{"compound": "Pd₇CoSi₈", "space_group": "P-1, #2", "method": "r2SCAN", "incompressibility [GPa]": 168}
{"compound": "Ag₃TeS", "space_group": "P-1, #2", "method": "r2SCAN", "incompressibility [GPa]": 30}
{"compound": "Al₂CuIr", "space_group": "P4/mmm, #123", "method": "r2SCAN+rVV10", "incompressibility [GPa]": 190}
{"compound": "Dy₅SiS₅", "space_group": "Cm, #8", "method": "r2SCAN", "incompressibility [GPa]": 72}
{"compound": "TlNa₅F₈", "space_group": "I-4, #82", "method": "r2SCAN+rVV10", "incompressibility [GPa]": 61}
{"compound": "Ti₂ZrS", "space_group": "P4₂/n, #86", "method": "r2SCAN", "incompressibility [GPa]": 139}
{"compound": "Ag₁₆Cu₈RhO₃₂P₇", "space_group": "P1, #1", "method": "r2SCAN", "incompressibility [GPa]": 74}
{"compound": "Sn₇PtAg₁₆Te₁₆Se₈", "space_group": "Pm, #6", "method": "r2SCAN+rVV10", "incompressibility [GPa]": 43}
{"compound": "PdLaAs", "space_group": "P6₃/mmc, #194", "method": "r2SCAN", "incompressibility [GPa]": 99}
{"compound": "Mg6PdIn3", "space_group": "P4/mmm", "method": "r2SCAN+rVV10", "incompressibility [GPa]": 53}
{"compound": "Al₆Ga₂Fe", "space_group": "P-62m, #189", "method": "r2SCAN", "incompressibility [GPa]": 90}
{"compound": "In₃Mg₁₃", "space_group": "Amm2, #38", "method": "r2SCAN", "incompressibility [GPa]": 42}